DFT results

AlF6LiMn(11-21) surface (#150); r2SCAN+U; surface energy 0.7 J/m2
calcite lutetium orthoborate(10-17) surface; r2SCAN; surface energy 1.2 J/m2
Ga2Nb4O13 (C2/m), (110) surface; r2SCAN; surface energy 0.8 J/m2
CSc3Zn(310) surface (#221); r2SCAN; surface energy 1.6 J/m2